First-principles data

Formula & Case & Method & Remark & Result \\
\hline
pristine TiN(100) & N atom (in C3H8N; bonded to 2 C, and to Ti of the surface) of the adsorbed product of the step Zr(NEtMe)4 → Zr(NEtMe)3* + NEtMe*, adsorbed at an areal density of 0.86/nm² & PBEsol ΔSCF on r2SCAN+rVV10 geometries & not checked against measurements; the product may have lower forms; the hole is probably overscreened in this small cell & core-level N 1s binding-energy shift (relative to N bonded to 2 C and Zr in gaseous Zr(NEtMe)4, after adding the adsorbate-free surface's work function) -1.95 eV \\
clean Cu(100) & N atom (bonded to 3 H, and to Cu of the surface) of intact adsorbed NH3, adsorbed at an areal density of 0.99/nm² & RPBE ΔSCF on r2SCAN+rVV10 geometries & not checked against measurements & shift in N 1s core ionisation energy (binding energy plus adsorbate-free surface work function) relative to nitrogen attached to 3 H in NH$_{3}$ gas -0.99 eV \\
Al$_{0.25}$Ga$_{0.75}$N/GaN(0001) with the Al$_{0.25}$Ga$_{0.75}$N coherently strained to the substrate & N atom (bonded to 1 H at 1.00 Å and 3 Ga at 1.96 Å; bonded to the added H; 1.4 Å into the GaN from the interface at the Ga face (0001) of GaN) at interstitial H (charge +1; 2.4 Å into the GaN from the interface at the Ga face (0001) of GaN) in a stack & r2SCAN ΔSCF on HSE06 geometries & atoms' shifts narrowly missed their lab check; one small model of the interface; the alloy is an ordered stand-in & N 1s BE shift vs. the same atom without the defect 1.26 eV \\
α-quartz GeO$_{2}$ & N$_{O}$–H$_{i}$ center, charge 0, atom: N with 1 H at 1.02 Å and 2 Ge at 1.81 Å, part of the defect & r2SCAN ΔSCF & such values missed their lab check & N 1s core-level shift with respect to N_O in the -1 charge state 2.67 eV; N 1s initial-state CLS vs. N_O (q = -1) 2.13 eV; final-state screening term in ΔE$_{B}$(N 1s) relative to N_O(q = -1) 0.54 eV \\
Si$_{4}$O$_{5}$N$_{2}$/Si(001) & N atom (bonded to 3 Si at 1.69 to 1.75 Å; 4.0 Å from the defect's centre; 0.4 Å into the amorphous Si4O5N2 from the interface) at a regular Si-Si bond with added 2 H (charge 0; 1.0 Å into the Si from the interface) in a stack & HSE06 ΔSCF & atoms' shifts narrowly missed their lab check; one small model of the interface; a bond of the stack has broken & N 1s BE shift vs. the same atom without the defect -0.03 eV \\
bare anatase TiO2(101) & N atom (bonded to H and 2 C, and to Ti of the surface) of intact adsorbed HNMe2, coverage 0.86 per nm² & r2SCAN ΔSCF on r2SCAN+rVV10 geometries & not checked against measurements & N 1s binding energy shift referenced to N bonded to H and 2 C in gaseous HNMe2 0.55 eV; initial-state part of the N 1s shift (relative to N bonded to H and 2 C in gaseous HNMe2) 2.36 eV; final-state (screening) part of the N 1s shift (relative to N bonded to H and 2 C in gaseous HNMe2) -1.81 eV \\
pristine (0001) facet of β-phase Si$_{3}$N$_{4}$ & N atom (in C5H16NSi2; bonded to H and 2 Si, and to Si of the surface; donating an H bond to N) of reacted SiMe3(NHSiMe3) (split into C5H16NSi2 (on N and Si) and CH3 (on Si)), adsorbed at an areal density of 0.67/nm² & HSE06 ΔSCF on r2SCAN+rVV10 geometries & not checked against measurements; the surface is metastable, as it has a lower form; other products may be lower & N 1s core-level shift relative to N bonded to H and 2 Si in gas-phase SiMe3(NHSiMe3) 1.46 eV \\
bare Al(111) & N atom (bonded to O and N) of intact adsorbed N2O, coverage 0.91 per nm² & RPBE ΔSCF on r2SCAN+rVV10 geometries & not checked against measurements; at best metastable, as a reacted form is lower & core-level N 1s binding-energy shift (relative to N bonded to N and O in gaseous N2O, after adding the adsorbate-free surface's work function) -9.48 eV \\
α-cristobalite SiO$_{2}$(101) with 4.9 Q³ silanols/nm² & N atom (in C10H26HfN3; bonded to 2 C and Hf; one of 2 alike) of the adsorbed product of the step O-Hf(NEt2)3* → O-Hf(NHEt)(NEt2)2* + CH2=CH2 (earlier: Hf(NEt2)4 binds at O-H and loses NEt2 as HNEt2), adsorbed at an areal density of 0.61/nm² & PBEsol ΔSCF on r2SCAN+rVV10 geometries & not checked against measurements; the product may have lower forms & N 1s XPS chemical shift relative to N bonded to 2 C and Hf in gaseous TDEAH, Hf(NEt2)4 0.11 eV \\
bare ($\bar{1}$11) surface of monoclinic HfO$_{2}$ & N atom (bonded to 2 C and Zr, and to Hf of the surface; one of 2 alike) of intact adsorbed Zr(NMe2)4, adsorbed at an areal density of 0.76/nm² & HSE06 ΔSCF on r2SCAN+rVV10 geometries & not checked against measurements & N 1s core-level shift relative to N bonded to 2 C and Zr in gas-phase Zr(NMe2)4 0.01 eV \\
clean W(110) & N atom (bonded to 2 C and Hf; one of 2 alike) of intact adsorbed HfCp(NMe2)3, adsorbed at an areal density of 0.88/nm² & PBEsol ΔSCF on r2SCAN+rVV10 geometries & not checked against measurements; partly dissociated, with a bond stretched by over 18% & core-level N 1s binding-energy shift (relative to N bonded to 2 C and Hf in gaseous HfCp(NMe2)3, a mean over 3 such atoms, after adding the adsorbate-free surface's work function) -0.21 eV \\
monoclinic ZrO$_{2}$($\bar{1}$11) hydroxylated to 4.5 bridged OH groups/nm² & N atom (bonded to 2 C and Zr, and to Zr of the surface; one of 2 alike) of intact adsorbed Zr(NEtMe)4, adsorbed at an areal density of 0.75/nm² & r2SCAN ΔSCF on r2SCAN+rVV10 geometries & not checked against measurements; a bond of the surface opens & N 1s BE shift (ref. N bonded to 2 C and Zr in TEMAZ gas) -0.45 eV; initial-state part of the N 1s shift (relative to N bonded to 2 C and Zr in gaseous Zr(NEtMe)4) 0.69 eV; final-state (screening) part of the N 1s shift (relative to N bonded to 2 C and Zr in gaseous Zr(NEtMe)4) -1.14 eV \\